Calculated properties

ruthenium at the coincidence-lattice interface between the (111) face of Rh and the (0001) face of Ti (1 solute per 1.00 nm², 16:13 surface unit cell match, twist angle 13.9°, Ti strain 1.6% and 1.6%) was studied in PBEsol (remark: not checked against measurements; an idealized interface, with no sites tried inside the Ti; a lower structure may exist), where its segregation energy from a substitutional site in bulk Rh (negative if bound) (most stable site) equals 0.10 eV.
Mg at the coincidence-lattice interface between Rh(111) and Si-terminated 3C-SiC(111) (interfacial solute density of one atom per 0.75 nm², 4:3 surface cells in coincidence at 30°, SiC side strained by 0.7% and 0.7%) was studied in PBEsol (remark: not checked against measurements; an idealized interface, with no sites tried inside the SiC), where its segregation energy from a substitutional site in bulk Rh (negative if bound) (most stable site) equals -0.31 eV.
Within RPBE, Zn at the Σ3 symmetric tilt boundary with (111) boundary plane and [1-10] tilt axis in fcc Rh (1 solute atom per 0.75 nm²) (remark: the same calculation in r2SCAN missed its lab check) is found to have a segregation energy from a substitutional site in bulk Rh (negative if bound) (most stable site) of -0.09 eV.